{"formula": "inward diffusion of N at the Al-terminated γ-TiAl(110) surface", "case": "indices of the four-atom cell, the most weakly bound atom of an adsorbed layer of 4.4 N atoms/nm² (3 per cell), with the others left on the surface, from its most stable site on the surface to that up to 2.15 Å deep", "xc": "RPBE on rescaled rev-vdW-DF2 geometries", "remark": "not checked against measurements; the shallow and deep sites lie at nearly one depth", "E_a (overall, without ZPE) [eV]": 0.90}
{"formula": "Ag_Co at the Si-terminated CoSi2(111)/β-Si3N4(0001) coincidence interface", "case": "one solute atom per 0.49 nm², matched at 4:1 surface cells, rotated by 0°, Si3N4 strained by -1.2% and -1.2%", "xc": "RPBE", "remark": "not checked against measurements; an idealized interface, with no sites tried inside the Si3N4; depends on the coverage, as the cell is narrow", "lowest segregation energy, referenced to a substitutional site in bulk CoSi2 (negative values favour segregation) [eV]": -0.90}
{"formula": "SiF4 on the bare copper (100) surface", "case": "coverage 0.99 per nm², intact", "xc": "r2SCAN+rVV10", "surface deformation energy [eV]": 0.00, "adsorbate preparation energy [eV]": 0.00, "interaction energy between the deformed adsorbate and the deformed surface [eV]": -0.30, "dispersion component of the adsorption energy from the nonlocal correlation functional [eV]": -0.19, "change in zero-point vibrational energy on adsorption [eV]": 0.00, "highest-frequency harmonic mode of the adsorbate [1/cm]": 1021}
{"formula": "NH2/NH3-terminated GaN(0001) (3:1, one adsorbate on each top Ga atom)", "case": "surface N atom (bonded to 3 H and Ga; donating 2 H bonds to N, donating an H bond to O; 0.1 Å below the adsorbate-free surface's top heavy atom) beside reacted acetic acid (split into C2H3O2 (with no bond to the surface) and H (on N)), coverage 0.95 per nm²", "xc": "r2SCAN+rVV10", "remark": "the slab has an unscreened polarization field; other products may be lower", "smallest bonded N–H distance [angstrom]": 1.02, "N-H bond length (max) [angstrom]": 1.06, "N-Ga bond distance [angstrom]": 1.97, "minimum hydrogen–acceptor distance in hydrogen bonds donated to nitrogen [angstrom]": 1.90, "H-to-acceptor separation in the H bond donated to oxygen [angstrom]": 1.61}
{"formula": "Si(111), with one OH on each top Si atom", "case": "ordered monolayer of the silanetriol C4H12O3Si (O-H* + R-Si(OH)3 → O-Si(OH)2R* + H2O, R = butyl), 3.91 molecules per nm², 2 per cell", "xc": "rev-vdW-DF2", "remark": "this kind of calculation missed its lab check; such changes were mostly too negative; the silanes aren't cross-linked", "work function change upon coating (vacuum level shift, no band bending) [eV]": 0.36}
{"formula": "gas-phase abstraction Ti(N(CH3)2)2Cl2 + NH2 → Ti(CH3NCH2)(N(CH3)2)Cl2 + NH3", "xc": "transition-state theory with Eckart tunneling on ωB97M-V//ωB97X-D3(BJ)", "remark": "not checked against measurements", "log10 of the high-pressure-limit rate constant (cm³ molecule⁻¹ s⁻¹) at 100 °C": -15.4, "log10 of the high-pressure-limit rate constant (cm³ molecule⁻¹ s⁻¹) at 200 °C": -15.2, "log10 of the high-pressure-limit rate constant (cm³ molecule⁻¹ s⁻¹) at 300 °C": -15.0, "log10 of the high-pressure-limit rate constant (cm³ molecule⁻¹ s⁻¹) at 400 °C": -14.9}
{"formula": "monoclinic (P21/c) Hf0.5Zr0.5O2 with Sn on 6.25% of the cation sites", "case": "clamped to the polar phase's (001) plane at 0% biaxial strain, in its own lowest orientation, one quasi-random Hf15Zr15Sn2O64 cell", "xc": "HSE06 on r2SCAN+rVV10 geometries", "remark": "not checked against measurements", "energy relative to the polar orthorhombic Pca2_1 film [meV per formula unit]": -49.3}
{"formula": "reaction Co(iPr-amd)2* → Co(CH3CH(CH3)NC(CH2)NCH(CH3)CH3)(iPr-amd)* + H* on Co/Si-terminated CoSi2(110)", "case": "iPr-amd: N,N'-diisopropylacetamidinate", "xc": "harmonic transition-state theory on RPBE//rev-vdW-DF2", "remark": "may be bound too weakly, as this method favours another spin; the barrier may be far too high, as the path may not begin at the reactant's lowest pose", "log10 of the site-normalized backward rate constant in s⁻¹ at unit coverages, 300 °C": 3.2, "reactive sticking coefficient at 300 °C (log10)": -25.6}
{"formula": "SiHCl3* → SiHCl2* + Cl* on Co/Si-terminated CoSi(100) with 3.4 preadsorbed CH2CHCH2 per nm²", "case": "1.17 nm² cell", "xc": "harmonic transition-state theory on r2SCAN+rVV10//rev-vdW-DF2", "remark": "the same calculation in rev-vdW-DF2 missed its lab check on clean surfaces' barriers; the layer rearranges into a higher form than its reference, and a lower one may exist; the barrier may be too high, as the path starts above the reactants' lowest state; the barrier may be too low, as DFT didn't follow the whole path; the slab's lower magnetic state isn't used", "log10(k_f/s⁻¹) at 200 °C": 4.3, "log10(k_f/s⁻¹) at 300 °C": 5.8, "log10(k_f/s⁻¹) at 400 °C": 6.8, "log10 of the site-normalized backward rate constant in s⁻¹ at unit coverages, 300 °C": 1.9}
{"formula": "wurtzite AlN", "case": "B on the Al site adjacent to Mg on the Al site, charge 0, Cs symmetry, local vibrational mode: the 3rd highest of 3, mostly of atoms other than the defect's B, in a phonon gap", "xc": "r2SCAN meta-GGA", "remark": "its lab check passed, but had no case like this", "harmonic wavenumber [1/cm]": 606, "harmonic local-mode frequency with boron-10 substituted for the defect's boron-11 atom [1/cm]": 607}
{"formula": "S in place of one Ti atom 4.2 Å below the TiN(100) surface", "xc": "RPBE on rescaled rev-vdW-DF2 geometries", "remark": "the same calculation in rev-vdW-DF2 missed its lab check on pure metals", "substitution energy ΔE_sub (S reservoir: H2S gas minus H2, Ti reservoir: solid Ti) [eV]": 7.69}
{"formula": "zero-bias MIM junction of FE ZrO2(001) (Pca2_1) with Mo(110) on both sides", "case": "8 cation planes thick, bcc Mo strained to fit the film, abrupt single-domain model, polarization counted from cubic fluorite, with 1/2 O removed and 1/2 N added for each outermost cation at its top interface, polarized toward the top interface", "xc": "LDA on r2SCAN+rVV10 geometries", "remark": "not checked against measurements", "n-type Schottky barrier shift at the top interface with respect to the stoichiometric case [eV]": -0.64}
{"formula": "bare α-Al2O3(0001)", "case": "reaction SiH2(NHtBu)2 → SiH2(NHtBu)* + NHtBu* (dissociative adsorption), 1.37 nm² cell", "xc": "rev-vdW-DF2//r2SCAN+rVV10", "remark": "not checked against measurements", "reaction energy referenced to the separated reactants, for the most favorable site found [eV]": -2.78}
{"formula": "isolated Bi adatom at the A-type step (square microfacet) of Al(111)", "xc": "DFT (PBEsol)", "remark": "the same calculation in r2SCAN+rVV10 missed its lab check on metal adatoms", "adatom adsorption energy at the lower step edge, referenced to the isolated atom (negative if bound) [eV]": -3.591}
{"formula": "one Br atom on freestanding graphene with an SW defect", "xc": "rev-vdW-DF2 on r2SCAN+rVV10 geometries", "remark": "r2SCAN+rVV10 missed the one such barrier measured; bonds of the sheet break open; partly strain, at r2SCAN+rVV10's lattice constant", "transition-state energy E_TS for penetration (isolated-atom reference) [eV]": 6.24, "permeation transition-state energy relative to ½ Br2 [eV]": 7.48, "penetration TS energy referenced to an adatom on the defect-free sheet [eV]": 7.10}
{"formula": "a-In–Ga–Zn–O with cation ratio In:Ga:Zn = 3:1:1", "case": "O atom (of a hydroxyl; neighbours In at 2.10 Å (which has 5 O), Zn at 2.24 Å (4 O), In at 2.28 Å (6 O); H at 0.975 Å; 0.97 Å from the defect) at interstitial H (charge -1; as a hydroxyl; nearest metals Ga at 2.5 Å, In at 2.6 Å, In at 2.7 Å, Zn at 2.8 Å and In at 2.8 Å)", "xc": "HSE06 ΔSCF on r2SCAN geometries", "remark": "a learned potential made the glass; it may ionize in a larger cell; metals trap two of the electrons, and in HSE06 such forms are almost never as stable as charge +1; without the cell's charged background, about 0.2 eV higher per unit of positive charge", "O 1s core-level binding energy shift relative to the O average in the defect-free film [eV]": 0.91}